Simulation summary

Calculations on the initial uptake of MoCl5 after the inhibitor (dimethylamino)trimethylsilane (100 Pa; a full layer wherever it stays) on TiN(111), with a full layer of NH in the places of the next N versus amorphous SiO2 with 4.1 OH per nm² (precursor at 10 Pa) with transition-state theory on rev-vdW-DF2//r2SCAN+rVV10 (no better than guessing on published processes) (remark: this method missed its lab check on sticking probabilities; first steps on ideal surfaces, not a film's selectivity; one patch of a glass that a learned potential made; the slab has a lower form; this approach missed its lab check on selectivity) yield a log10 of the uptake rate on NH-covered TiN over that on SiO2 (250 °C) of 17.3.